Calculated properties

| Crystal | Space group | System | Method | Remark | Result |
|---|---|---|---|---|---|
| atomic Al adsorbed on Al/Rh-terminated RhAl(110) precovered with 15.8 Al per nm² | - | 1.01 nm² cell | rev-vdW-DF2 | this method missed its lab check on clean surfaces; the surface itself rearranges | formation energy (against Al(s)) 0.55 eV; change in adsorption energy from the clean surface (positive if weaker) 1.15 eV |
| wurtzite GaN | P63mc | B on Ga's site next to interstitial F, charge 0, C1 but nearly Cs symmetry, local vibrational mode: the 2nd highest of 7 | r²SCAN | - | angle of the motion from the c axis (for the defect's F) 72 degrees |
| the gas-phase protolysis Ti(CH3)Cl3 + HCOOH → Ti(HCOO)Cl3 + CH4 | - | - | transition-state theory with Eckart tunneling on CCSD(T)//ωB97X-D3(BJ) | the same calculation in ωB97M-V missed its lab check on rates; its basis overbinds saddles with such heavy atoms, so the barrier is probably too low | log10 of the rate constant in cm³ molecule⁻¹ s⁻¹ (100 °C, high-pressure limit) -19.1; log10 of the rate constant in cm³ molecule⁻¹ s⁻¹ (200 °C, high-pressure limit) -18.3; log10 of the rate constant in cm³ molecule⁻¹ s⁻¹ (300 °C, high-pressure limit) -17.8; log10 of the rate constant in cm³ molecule⁻¹ s⁻¹ (400 °C, high-pressure limit) -17.4 |
| amorphous Ga-Zn mixed oxide with a molar Ga-to-Zn ratio of 5:1 | - | interstitial H (charge 0; with a neutral H atom or a hole on O) | r²SCAN | not checked against measurements; a learned potential made the glass; such forms are almost never the stable ones | standard deviation of the whole ESR pattern from In, Ga and H hyperfine splittings (mean over 6 sites) 21.1 mT; standard deviation of the whole ESR pattern from In, Ga and H hyperfine splittings (lowest of 6 sites) 19.6 mT; standard deviation of the whole ESR pattern from In, Ga and H hyperfine splittings (highest of 6 sites) 22.5 mT; scatter (1σ) of the standard deviation of the whole ESR pattern from In, Ga and H hyperfine splittings (over 6 sites) 1.0 mT |
| O_i in a-InGaZnO$_4$ | - | where the defect of charge 0 is a peroxide species, first O coordinated to Ga at 1.88 Å and Zn at 2.07 Å, second to Zn at 2.00 and 2.22 Å | HSE | a learned potential made the glass; not checked against measurements, and a related check on crystals missed; a single hole may be bound too weakly; one site in one model; includes a lasting rearrangement of the glass; a lower form of another sort isn't counted | transition level below conduction band (0/-1) 0.86 eV; transition level above valence band (0/-1) 1.72 eV |
| Ru(CO)$_5$(ads) on H-precovered Ru(0001) with an H areal density of 7.5 × 10^14 cm⁻² | - | supercell area of 1.59 nm² | r2SCAN+rVV10//rev-vdW-DF2 | the same calculation in rev-vdW-DF2 missed its lab check on clean surfaces; a ligand is bound by another atom than usual; it may split as it lands; an adsorbed state may be short-lived | change in adsorption energy from the clean surface (positive if weaker) 0.23 eV |
| aqueous [GeCl2(OH)2]²⁻ | - | seesaw, singlet | B3LYP-D4/C-PCM with no outer waters | - | O-H bond length of the most positive H 0.972 Å; zero-point energy 69.0 kJ/mol; coordination number of Ge 4 |
| OH-terminated α-cristobalite SiO$_2$(101) with 4.9 single Si-OH groups per nm² | - | band of the Si-O stretch of O bonded to Hf and Si (mixed with the umbrella of SiH3 bonded to O; antisymmetric Hf-O stretch of O bonded to Hf and Si; the lower in wavenumber of 2 such; one mode per cell) at the reacting site after the step Hf-O-H* + SiH3(NiPr2) → Hf-O-SiH3* + HNiPr2 (earlier: HfCl4 binds at O-H and loses Cl as HCl, then H2O replaces the grafted group's Cl with OH, releasing HCl (three times)), 1.6 nm² surface cell | r2SCAN+rVV10 | not checked against measurements; the product may have lower forms | infrared intensity (per cell, field normal to the surface) 360 km/mol |
| H atom transfer from adsorbed CH$_3$CCH to the Al-terminated NiAl(100) surface, leaving CH$_2$CCH* | - | - | optB88-vdW//rev-vdW-DF2 | the same calculation in rev-vdW-DF2 missed its lab check | activation barrier from the adsorbed reactant 1.18 eV; energy of the transition state relative to the gas-phase reactant -1.77 eV |
| RhSi | Pnma | I trapped at a vacancy of Si, I next to 6 Rh and 4 Si | r²SCAN | - | vibrational energy ħω of I in the fixed host (lowest of three modes) 21 meV; vibrational energy ħω of I in the fixed host (middle of three modes) 23 meV; vibrational energy ħω of I in the fixed host (highest of three modes) 25 meV |
| GeSe (amorphous) | - | reaction Ge-Ge + H2O → Ge-OH + H-Ge of one molecule with one Ge-Ge bond, at one 2.65 Å bond picked for a low transition state, with the attacked Ge bonded to 2 Se and 2 Ge, and the leaving Ge to 2 Se and 2 Ge at angles of 99°, 108° and 140° to the bond, at the transition state | r2SCAN+rVV10 | a learned potential made the glass; the highest of 2 saddles | Bader charge of the attacked Ge 0.76 e; Bader charge of the leaving Ge 0.38 e; Bader charge of the molecule's O -1.27 e; Bader charge of the transferred H 0.56 e |
| excess argon atom in a-Ta$_2$N | - | not ZPE-corrected, mean across cells | PBEsol on rescaled r2SCAN geometries | not checked against measurements; the glass itself settled at a site, which makes this unsure; a most stable site has a host atom moved to another place, and a lower one may have been missed; a site's energy may be too low, if the glass itself settled; a learned potential made the glass | solution energy at the most stable site (per atom, from Ar gas) 3.44 eV |